Simulation summary

When a single Pb adatom on Ta(110) is calculated with r2SCAN+rVV10 (remark: this method missed its lab check on metal adatoms), the ΔE_ads from the free atom (negative = exothermic) is -4.023 eV. When a single Rh adatom on Ag(100) is calculated with GGA-PBEsol (remark: the same calculation in r2SCAN+rVV10 missed its lab check on metal adatoms), the ΔE_ads from the free atom (negative = exothermic) is -4.061 eV. When a single Ni adatom on the Nb(110) surface is calculated with GGA-PBEsol (remark: the same calculation in r2SCAN+rVV10 missed its lab check on metal adatoms), the ΔE_ads from the free atom (negative = exothermic) is -5.166 eV. When a single W adatom on the Zr(0001) surface is calculated with RPBE (remark: the same calculation in r2SCAN+rVV10 missed its lab check on metal adatoms; the program warned about an electronic state; functionals disagree on its spin; the slab's magnetism may be an artefact), the ΔE_ads from the free atom (negative = exothermic) is -5.094 eV. When a single P adatom on the Ru(0001) surface is calculated with RPBE (remark: not checked against measurements), the ΔE_ads from the free atom (negative = exothermic) is -5.151 eV. We ran r2SCAN+rVV10 on a single Hf adatom on Mo(211) (remark: this method missed its lab check on metal adatoms; the slab's magnetism may be an artefact) and found that its ΔE_ads from the free atom (negative = exothermic) is -6.876 eV. When a single Ag adatom on the Au(111) surface is calculated with GGA-PBEsol (remark: the same calculation in r2SCAN+rVV10 missed its lab check on metal adatoms), the ΔE_ads from the free atom (negative = exothermic) is -2.466 eV. We ran RPBE on a single Ge adatom on clean TaC(100) (remark: not checked against measurements) and found that its ΔE_ads from the free atom (negative = exothermic) is -3.366 eV. When a single Na adatom on bare TiN(111), ending in Ti is calculated with r2SCAN+rVV10 (remark: this method missed its lab check on metal adatoms; the slab's magnetism may be an artefact), the ΔE_ads from the free atom (negative = exothermic) is -2.154 eV. We ran r2SCAN+rVV10 on an isolated Al atom adsorbed on the basal plane of single-layer 1T-HfS2 (remark: this method missed its lab check on metal adatoms; may depend on the cell and k-mesh) and found that its ΔE_ads from the free atom (negative = exothermic) is -2.384 eV. We ran GGA-PBEsol on a single Pd adatom on diamond(111), with one H on each top C atom (remark: the same calculation in r2SCAN+rVV10 missed its lab check on metal adatoms) and found that its ΔE_ads from the free atom (negative = exothermic) is -1.137 eV. We ran r2SCAN+rVV10 on a single Ta adatom on clean ZrN(100) (remark: this method missed its lab check on metal adatoms; the program warned about an electronic state) and found that its ΔE_ads from the free atom (negative = exothermic) is -4.715 eV.